Calculated properties

Zr₄CoGa (space group P4/mcc, no. 124); DFT-LDA; density of states within about 0.4 eV of the Fermi energy: 1.287 states/eV per atom
ScZr2Zn5 (space group I4/mmm), (100) surface, 6.6 Å film; DFT (r2SCAN); average nearest-neighbour interatomic distance: 2.703 Å; geometric slab thickness excluding atomic radii: 4.788 Å; shortest nearest-neighbor distance: 2.596 Å
MgPb₃S₂Se₂(112̄0) slab (space group R3m, no. 160), slab thickness = 10.3 Å; hybrid DFT (HSE06); calculated band gap: 1.2 eV
Y₂Au₂Sn (space group P4₂/mnm, no. 136), neutral Y-site vacancy (VY) (site 2 of 2), 40-atom supercell, referenced to the pure elements; DFT (r2SCAN) (remark: doubtful: a label or description may not fit the structure that was computed); defect formation energy: 3.1 eV
RuCuAl3 (space group I4mm); MACE-MPA-0 (machine-learned potential); lowest optical phonon frequency at Γ (imaginary shown as negative): 122.1 cm⁻¹
Mn₅Co (space group P6̄2m, no. 189); DFT (r2SCAN) (remark: doubtful: it includes the strain energy of another functional's geometry); E_f: 0.5 eV atom⁻¹
Rh3Pt12Cu (space group P4/mmm); PET-OMat-S (machine-learned potential); E_f: 0.0 eV atom⁻¹
LiAs (space group P2₁/c, no. 14); hybrid DFT (HSE06); calculated band gap: 0.9 eV